DFT results

DFT (PBEsol) predicts that 4H-silver (P63/mmc) (starting from the P63/mmc structure) has a basal-plane resistivity due to electron-phonon scattering at room temperature of 1.913 micro-ohm cm, a c-axis ρ_e-ph at room temperature of 1.773 micro-ohm cm, a λ of 0.136 and a 300 K electron mean free path of 47.27 nm. Measurements on Ag (Fm-3m) find a resistivity of 1.62 μΩ cm (bulk) and an electron–phonon coupling constant of 0.1 (point-contact (transport-like) lambda, free-electron model, point-contact spectroscopy). Measurements on Ag (fcc, Fm-3m) find a resistivity of 1.62 μΩ cm (293 K).
mBJ predicts that ZnGeN2 (R-3m) has a calculated smallest direct gap of 2.469 eV. Experiment gives ZnGeN2 (Pna21) a band gap of 3.4 eV (vapor-liquid-solid grown, photoluminescence).